Simulation summary

According to optB88-vdW//rev-vdW-DF2, CO on Mo(111) (surface cell area 1.2 nm²) (remark: the surface itself rearranges; at best metastable in rev-vdW-DF2; lies above a mixture of thinner and denser layers in rev-vdW-DF2) has an integral adsorption energy per adsorbate at 18.3 nm⁻² (negative if bound) of -0.99 eV.

According to PBE0-D3(BJ)//ωB97X-D3(BJ), the gas-phase ion-pair formation e⁻ + CuCp → Cu⁺ + Cp⁻ + e⁻ (remark: not checked against measurements) has an E<sub>th</sub> (thermochemical, 0 K) of 8.40 eV.

At the RPBE level, an ordered alloy with aluminum at a site fraction x = 1/6 on the gallium sublattice of gallium mononitride in P6<sub>3</sub>mc (wurtzite-type, uncharged Ga<sub>5</sub>AlN<sub>6</sub> cell in space group P31m, under pure shear stress along [-12-10] on (10-10), remaining stresses relaxed) shows a shear stress (true) at 21% applied shear strain of 17.3 GPa, a shear stress (true) at 24.5% applied shear strain of 18.5 GPa, a shear stress (true) at 28% applied shear strain of 18.8 GPa and a shear stress (true) at 31.5% applied shear strain of 18.4 GPa.

According to HSE06 ΔSCF on r²SCAN+rVV10 geometries, a C atom (bonded to 3 H and N; one of 2 alike) of intact adsorbed HNMe2 on amorphous Al<sub>2</sub>O<sub>3</sub> with a surface OH density of 7.2 nm⁻² (adsorption density 0.90 nm⁻²) (remark: not checked against measurements; one small patch, and a learned potential made the glass; the surface is metastable, as it has a lower form) has a core-level C 1s binding-energy shift (relative to C bonded to 3 H and N in gaseous HNMe2) of 0.08 eV.

At the B3LYP-D4/C-PCM level, the second transition state in the aqueous cleavage of the Si-N bond of Si(OH)2-NH in the ring Si(OH)2NH(SiH2NH) (a cluster model of silicon nitride) by water (helped by H3PO4) (3 further explicit waters, etchant at 1 mol/L, associative path; at this point: Si-N breaks and 2 H transfers) shows a r(Si–N_leaving) of 2.125 Å and an absolute value of the imaginary frequency of 487 cm-1.

At the DFT (r2SCAN) level, ZrO<sub>2</sub>:Sn (18.8 cat%) in the monoclinic P21/c phase (cell and ions relaxed to zero stress, single Zr<sub>26</sub>Sn<sub>6</sub>O<sub>64</sub> SQS cell) shows an average low-frequency dielectric constant at constant strain of 20.1, a lowest principal clamped static permittivity ε^S of 15.9, an intermediate principal static dielectric constant (strain-clamped) of 20.5 and a largest principal static dielectric constant at fixed strain of 23.8.

At the r²SCAN+rVV10 level, the reaction Cl(g) + H* → HCl(g) (abstraction by a radical) at a surface Ge atom on Ge(111)-H surface (1.25 nm² surface cell) (remark: this method missed its lab check on barriers) shows a barrier height referenced to the adsorbed state of 0.39 eV, a saddle-point energy relative to the separated reactants of -1.24 eV and a reverse activation barrier measured from the adsorbed final state of 0.42 eV.

At the DFT (r2SCAN) level, Al-terminated CsCl-type RuAl(111) with a flat, clean surface (primitive surface cell) (remark: not checked against measurements) shows a fraction of electrons undergoing interband reflection of 0.36.

At the optB88-vdW//rev-vdW-DF2 level, the reaction Hacac* → acac* + H* on Ru(10-11) (Hacac: acetylacetone (enol), acac: acetylacetonate) (remark: not checked against measurements) shows a reaction energy for separately adsorbed reactants and products of -0.78 eV.

According to a collision-limit estimate on r²SCAN-D4//PBE0-D3(BJ), the gas-phase reaction SiH3(NMe2) → SiH3 + NMe2 (remark: not checked against measurements) has a log10 of the upper-bound first-order rate constant (s⁻¹) in the high-pressure limit at 200 °C of -18.6, a log10 of the upper-bound first-order rate constant (s⁻¹) in the high-pressure limit at 300 °C of -12.1 and a log10 of the upper-bound first-order rate constant (s⁻¹) in the high-pressure limit at 400 °C of -7.6.

At the harmonic transition-state theory on rev-vdW-DF2 level, C<sub>2</sub>H<sub>5</sub>* → C<sub>2</sub>H<sub>4</sub>* + H* on Si/Ti-terminated Ti<sub>5</sub>Si<sub>3</sub>(0001) (remark: this method missed its lab check on barriers; the program warned about an electronic state; the barrier may be too low, as DFT didn't follow the whole path) shows a lg(k<sub>fwd</sub>/s⁻¹) at 200 °C of 5.2, a lg(k<sub>fwd</sub>/s⁻¹) at 300 °C of 6.5, a lg(k<sub>fwd</sub>/s⁻¹) at 400 °C of 7.5 and a log₁₀(k_−1/s⁻¹), reverse step, per site with θ = 1 for each reacting adsorbate, T = 300 °C of -0.5.

According to HSE06 (partly with r²SCAN force constants) + T-matrix, substitutional cadmium (Cd<sub>C</sub>) in carbon in Fd-3m (in the q = -2 charge state) (remark: not checked against measurements; from a small supercell, whose images affect the defect strongly) has a phonon frequency at the scattering resonance of 5.9 THz.

According to DD-r²SCAN, palladium at the hafnium position (Pd<sub>Hf</sub>) in monoclinic hafnium dioxide (total magnetic moment 0 μB for q = 0 and 1 μB for q = -1) has a mass-weighted atomic displacement between the relaxed 0 and -1 charge states of 2.21 amu^½ Å and a largest atom displacement on changing charge state, 0/-1 of 0.23 Å.

According to DFT (r2SCAN), an O atom (bonded to 1 In, 1 Ga and 1 Zn; to 2 In, 1 Ga and 1 Zn without the defect; 3.74 Å from the defect) at interstitial H (charge -1; as H on metal; nearest metals In at 1.9 Å, In at 2.1 Å, Ga at 3.1 Å, Ga at 3.1 Å and Zn at 3.4 Å) in amorphous InGaZnO4 of low density (5.24 g/cm³) (remark: not checked against measurements; a learned potential made the glass; usually not the lowest form at this charge; without the cell's charged background, about 0.2 eV higher per unit of positive charge; with the core hole its sign may differ) has an initial-state ΔBE(O 1s) vs. the O mean in the defect-free film of 0.01 eV and an initial-state chemical shift of the O 1s XPS binding energy from the same atom's defect-free value of -0.24 eV.

At the r²SCAN ΔSCF on r²SCAN+rVV10 geometries level, an Al atom (in C4H10Al; bonded to 2 C, and to 2 N of the surface) of the adsorbed product of the step N-H* + AlEt3 → N-AlEt2* + C2H6 on AlN(10-10) with coadsorbed NH<sub>2</sub> and H, one on each first-layer Al and N atom, respectively (adsorption density 1.08 nm⁻²) (remark: its lab check passed, but had no case like this; its calibration, in a metal, may not carry over; the product may have lower forms) shows a BE(Al 2p3/2) relative to E<sub>vac</sub> of the surface prior to adsorption (single-line experimental calibration) of 77.08 eV.

At the ωB97M-V//r²SCAN+rVV10 with a CCSD(T) cluster correction level, the reaction AsH3(g) + H* → AsH2* + H2(g) (exchange with a surface group; the two bonds swap partners) at a surface Si atom on H-covered Si(001)-2×1 (2.36 nm² surface cell) (remark: not checked against measurements) shows an adsorption energy of the reactant before it reacts (negative values mean binding) of -0.27 eV, a reaction energy with both reactants and products at infinite separation of -0.39 eV, an energy of the adsorbed products relative to the separated reactants, before desorption of -0.42 eV and a product desorption energy of 0.03 eV.

According to DFT (r2SCAN), an interstitially incorporated O<sub>2</sub> molecule in amorphous indium-zinc oxide (In:Zn molar ratio of 1:3) (charge -2, as a peroxide ion, with O bonded to Zn at 1.97 Å, Zn at 2.08 Å, and O bonded to Zn at 1.92 Å, Zn at 2.25 Å, Zn at 2.41 Å, Zn at 2.43 Å) (remark: a learned potential made the glass; in a larger cell the conduction band may take its electrons) has a r(O–O) of 1.483 Å, a highest defect-mode frequency in the harmonic, fixed-host approximation of 841 cm-1 and a mean QTAIM charge of those O atoms of -0.71 e.

According to r²SCAN+rVV10, H2S adsorbed on bare CoSi2(111), ending in a Si-Co-Si trilayer (coverage 0.91 per nm², intact) (remark: not checked against measurements; at best metastable, as a reacted form is lower in r2SCAN+rVV10) has a ΔE<sub>ads</sub> (negative means binding) of -0.83 eV.

At the r²SCAN+rVV10 level, rutile-type TiO<sub>2</sub> with 2 substitutional In on the Ti sublattice and 2 interstitial Li per 8-formula-unit cell (stress-free C2 cell, most stable atomic arrangement found, axes from the ideal rutile unit cell (a ≤ b)) (remark: not checked against measurements; the cell is polar, so this may be a frozen ferroelectric's response; undoped rutile TiO2 comes out much too soft; includes local shifts around the defects) shows an ionic polarization calculated from formal charges of 8.8 μC cm⁻².

According to scalar-relativistic CCSD(T), an isolated pair of neutral Fe and Sr atoms (lowest electronic state found, relative to the separate atoms) (remark: not checked against measurements) has an interaction energy at a separation of 0.35 Å of 4455.7 eV, an interaction energy at a separation of 0.4 Å of 3072.1 eV, an interaction energy at a separation of 0.45 Å of 2205.4 eV, an interaction energy at a separation of 0.5 Å of 1616.7 eV, an interaction energy at a separation of 0.8 Å of 301.8 eV and an interaction energy at a separation of 0.9 Å of 175.6 eV.

At the rev-vdW-DF2//r²SCAN+rVV10 level, the reaction GeH2* → GeH* + H* (decomposition of an adsorbed fragment; the group's H moves to a surface Ge atom that is bonded to its site) bridging neighbouring atoms of two dimers in one row (Si and Si) on otherwise clean Si0.5Ge0.5(001)-2×1, strained to the lattice of Si (−2.0%) (2.36 nm² cell) (remark: not checked against measurements; one random arrangement of the alloy) shows a reaction energy to the product, at the best site found of -0.34 eV.

At the r²SCAN+rVV10//rev-vdW-DF2 level, SiH3Cl adsorbed on Si-terminated NiSi2(111) precovered with 2.6 dmap per nm² (1.54 nm² cell, dmap: 1-dimethylamino-2-propoxide) (remark: the same calculation in rev-vdW-DF2 missed its lab check on clean surfaces; an adsorbed state may be short-lived) shows a binding energy to the surface (negative if bound) of -0.55 eV.

At the DFT (r2SCAN) level, Cl substituting for Al at the coincidence interface of Al3Sc(111) with O-terminated α-quartz SiO2(0001) (one solute atom per 0.87 nm², matched at 3:4 surface cells, rotated by 30°, SiO2 strained by 1.7% and 1.7%) (remark: this method missed its lab check; an idealized interface, with no sites tried inside the SiO2; the partner has distorted; a lower structure may exist; a lower, rearranged form isn't counted; the conductor would break within itself first; the fracture surfaces are metastable; the bare oxygen-rich face may have a lower form) shows a solute-induced change in the work of separation per solute atom in the Rice-Wang model, solute on the Al<sub>3</sub>Sc side after fracture (negative = embrittling) of -0.27 eV and a change in ideal work of separation per unit area on solute segregation, solute remaining on the Al<sub>3</sub>Sc surface of -0.05 J m-2.

At the r²SCAN+rVV10//rev-vdW-DF2 level, an adlayer of atomic N on Al-terminated D023-ZrAl3(110) (1.47 nm² cell) (remark: not checked against measurements; the surface itself rearranges; may be far too high, as forms that rebuild the surface were set aside) shows an average formation energy per adsorbate with respect to N<sub>2</sub> gas, 8.2 adsorbates/nm² of -1.40 eV and an average formation energy per adsorbate with respect to N<sub>2</sub> gas, 10.2 adsorbates/nm² of -1.39 eV.